DFT results

Compound	Space group	System	Method	Remark	Result
pyrite-type LiO₂	-	(001) slab, film 7.2 angstroms in thickness	DFT-PBEsol	-	work function φ 5.46 eV
B20 CoSi	P213	Au substituting for Si, 1 in 16	vdW-DF2	doubtful: it includes the strain energy of another functional's geometry	substitutional energy 2.21 eV
ZrRuSb	F4̄3m	(110) slab, film 19.9 angstroms in thickness	TM	-	electronic density of states near the Fermi level (within about 0.2 eV) 1.187 states/eV per atom
PoHgSe₂	C2/m	two-dimensional structure, N = 3 layers	MGGAC	-	orientationally averaged effective hole mass (harmonic average) 0.663 m_0